First-principles data

formula & space group & system & theory & remark & result \\
\hline
TePCl & P3m1 & on the lattice of TeAsCl & rev-vdW-DF2 & - & elastic constant C33 17.56 GPa; elastic constant C44 11.15 GPa; Poisson's ratio (Hill) 0.179 \\
MgHg₂S₂Se & I4mm, #107 & - & PET-OMAD-S (machine-learned potential) & - & formation energy -0.50 eV/atom \\
ScInGe & Cmcm, #63 & - & r2SCAN & without LO-TO splitting & highest optical phonon frequency at Γ 225 cm^-1 \\
ZrTaAu₈ & P4/m, #83 & - & r2SCAN & - & V/N 17.7 Å^3/atom \\